complex of one Sn impurity and an adjacent vacancy (CN = 4 vacant site) in polar-phase HfO2 with Δμ(O) = −3.9 eV by HSE -> thermal ionization energy of the first trapped electron 2.87 eV, optical trap depth of the first electron 4.48 eV, correlation energy (U) -0.510 eV